* a-Ru36Ta24C40, prepared by the melt-quenching technique: PBEsol (remark: some light atoms bonded to each other; a learned potential made the glass) typical distance from Ta to the nearest Ta 3.02 Å, typical distance from Ta to the nearest Ru 2.69 Å, typical distance from Ta to the nearest C 2.14 Å, typical distance from Ru to the nearest Ru 2.66 Å, typical distance from Ru to the nearest C 2.01 Å, typical distance from C to the nearest C 2.76 Å